According to PBEsol, MgZnAs2O7 in C2/m (C2 order with 67% unlike pairs) (remark: doubtful: the cells may differ in a second way, such as a distortion that only some of them made, so their differences needn't come from the stated change) has an energy difference ΔE with respect to the C2 arrangement having 100% dissimilar-atom pairs of -1.507 meV/atom.

According to HSE03, YScSi₂O₇ in C2/c (C2 chemical order, 33% hetero-pairs) (remark: doubtful: it includes the strain energy of another functional's geometry) has an energy difference ΔE with respect to the C2 arrangement having 100% dissimilar-atom pairs of 17.96 meV/atom.